Simulation summary

formula	space group	theory	remark	mixing enthalpy with respect to P321 TiSiO₄ and P321 SnSiO₄ [meV per atom]
O8 Si2 Sn1 Ti1	No. 143	MACE-MPA-0 (machine-learned potential)	doubtful: the cell and its end members may not have kept one structure	6.305